DFT results

Calculations on WAu₇ in I4/mmm with PBEsol yield a mass per unit volume of 19.29 g/cm^3, a mean distance to the closest neighbouring atom of 2.813 Å, a unit-cell parameter a of 4.225 Å, a unit-cell edge length c of 15.07 Å and an average of the 12 shortest interatomic distances from the Au site of 2.886 Å. Calculations on Pb₂CaNBi in P4/mmm with r2SCAN yield a mass per unit volume of 8.882 g/cm^3, a mean distance to the closest neighbouring atom of 2.688 Å, a unit-cell parameter a of 5.146 Å, a unit-cell edge length c of 4.783 Å and an average of the 12 shortest interatomic distances from the Bi site of 3.555 Å. Calculations on Sr₄Pd₃Sn in Pmm2 with PBEsol yield a mass per unit volume of 5.729 g/cm^3, a mean distance to the closest neighbouring atom of 2.928 Å, a unit-cell parameter a of 4.341 Å, a cell parameter along the b axis of 4.658 Å, a unit-cell edge length c of 11.30 Å and an average of the 2 shortest interatomic distances from the Pd site of 2.738 Å. With r2SCAN, we obtain for BeAl₂P₂ in P6₃/mmc a mass per unit volume of 2.434 g/cm^3, a mean distance to the closest neighbouring atom of 2.400 Å, a unit-cell parameter a of 3.580 Å, a unit-cell edge length c of 15.36 Å and an average of the 6 shortest interatomic distances from the Be site of 2.476 Å. Calculations on AlGa₃P₄ in P3m1 with r2SCAN yield a mass per unit volume of 3.681 g/cm^3, a mean distance to the closest neighbouring atom of 2.360 Å, a unit-cell parameter a of 3.846 Å, a unit-cell edge length c of 12.68 Å and an average of the 4 shortest interatomic distances from the Al site of 2.363 Å. With r2SCAN, we obtain for PdAgSn6 in R-3 a mass per unit volume of 7.681 g/cm^3, a mean distance to the closest neighbouring atom of 2.700 Å, a unit-cell parameter a of 6.630 Å, a unit-cell edge length c of 15.79 Å and an average of the 6 shortest interatomic distances from the Pd site of 2.679 Å. Calculations on KNiGaF₆ in P312 with r2SCAN yield a mass per unit volume of 3.498 g/cm^3, a mean distance to the closest neighbouring atom of 2.001 Å, a unit-cell parameter a of 5.204 Å, a unit-cell edge length c of 5.698 Å and an average of the 4 shortest interatomic distances from the Ni site of 2.007 Å. With r2SCAN, we obtain for Hf2VGe2 in P4/mbm a mass per unit volume of 10.71 g/cm^3, a mean distance to the closest neighbouring atom of 2.594 Å, a unit-cell parameter a of 6.714 Å, a unit-cell edge length c of 3.808 Å and an average of the 4 shortest interatomic distances from the V site of 2.620 Å. Calculations on Ba₆AlSbAs in P-6 with r2SCAN yield a mass per unit volume of 4.704 g/cm^3, a mean distance to the closest neighbouring atom of 3.478 Å, a unit-cell parameter a of 8.942 Å, a unit-cell edge length c of 5.340 Å and an average of the 9 shortest interatomic distances from the As site of 3.590 Å. With r2SCAN, we obtain for W₂Mo₄AlGa in P1 a mass per unit volume of 11.60 g/cm^3, a mean distance to the closest neighbouring atom of 2.543 Å, a unit-cell parameter a of 6.976 Å, a cell parameter along the b axis of 7.018 Å and a unit-cell edge length c of 8.575 Å. Calculations on NbNi₂Si₃ in R3m with r2SCAN yield a mass per unit volume of 5.809 g/cm^3, a mean distance to the closest neighbouring atom of 2.337 Å, a unit-cell parameter a of 3.804 Å, a unit-cell edge length c of 20.16 Å and an average of the 10 shortest interatomic distances from the Nb site of 2.667 Å. With r2SCAN, we obtain for Mo₃Rh in Pm-3n (-0.75% biaxial strain in the (110) plane) a mass per unit volume of 10.71 g/cm^3, a mean distance to the closest neighbouring atom of 2.544 Å, a min. Rh–1NN distance of 2.757 Å, a maximum first-shell bond length around rhodium of 2.784 Å and a perpendicular strain ε_⊥ along the (110) normal of 0.779 %. With r2SCAN, we obtain for Ni₉GaGe₂ in I4/mmm (I4/mmm order with 67% unlike pairs) a mass per unit volume of 9.306 g/cm^3, a mean distance to the closest neighbouring atom of 2.497 Å, a unit-cell parameter a of 5.000 Å and a unit-cell edge length c of 21.22 Å. Calculations on Co3B2 in Imma with PBEsol yield a mass per unit volume of 7.535 g/cm^3, a mean distance to the closest neighbouring atom of 1.944 Å, a unit-cell parameter a of 2.534 Å, a cell parameter along the b axis of 5.339 Å, a unit-cell edge length c of 12.93 Å and a mean distance between the Co site and its first-shell neighbors of 1.997 Å. Calculations on C₁₀H₈Br₂Cl₂As₂Pt in P-1 with r2SCAN+D3(BJ) yield a mass per unit volume of 3.424 g/cm^3, a mean distance to the closest neighbouring atom of 1.381 Å, a unit-cell parameter a of 3.851 Å, a cell parameter along the b axis of 8.519 Å, a unit-cell edge length c of 10.52 Å and an average of the 2 shortest interatomic distances from the As site of 1.832 Å. When BiPO4 (P21/m) is measured, the density is 6.323 g/cm³. Calculations on BiPO4 in Cmcm with r2SCAN yield a mass per unit volume of 5.905 g/cm^3, a mean distance to the closest neighbouring atom of 1.668 Å, a unit-cell parameter a of 5.427 Å, a cell parameter along the b axis of 8.166 Å, a unit-cell edge length c of 7.715 Å and an average of the 4 shortest interatomic distances from the P site of 1.541 Å.